First-principles data

crystal & case & theory & remark & result \\
\hline
α-In₂Se₃-type In₂SeTe₂ monolayer ordered Se-In-Te-In-Te upward & top-tetrahedral reversed form strained to the lattice of the bottom-tetrahedral polar form & r²SCAN & not checked against measurements & energy relative to the polar phase 10.70 meV per 5-atom cell; vacuum-to-vacuum electrostatic potential step (top minus bottom) 1.350 V \\
AlInS₂Se monolayer of the α-In₂Se₃ structure type, stacked S-Al-Se-In-S upward from the bottom & AbBaC stacking (polar), lattice optimized for this stacking, energy zero at the polar form with the 4-fold metal below & LDA & not checked against measurements & energy relative to the polar phase -13.39 meV per 5-atom cell \\
an α-In2Se3-type monolayer of Ga2S2Se (S-Ga-S-Ga-Se from the bottom) & the polar form is the one with its fourfold metal below, second-lowest form kept from a search in a 1×1 cell, on the polar form's lattice, space group P3m1 & r2SCAN+rVV10 & not checked against measurements; only roughly relaxed, and may have returned to the polar or another known form & energy relative to the polar phase 8.00 meV per 5-atom cell; magnitude of ΔV across it 1.26 V; thickness from atomic positions (z_max − z_min) 5.99 Å \\
single quintuple layer of In₂S₂Se in the α-In₂Se₃ type with S-In-S-In-Se atomic sheets from the bottom & AbCaB form (two octahedral metals, centred middle anion) strained to the polar lattice, vs. polar form with the bottom metal fourfold & r2SCAN+rVV10 & not checked against measurements & energy relative to the polar phase 89.08 meV per 5-atom cell \\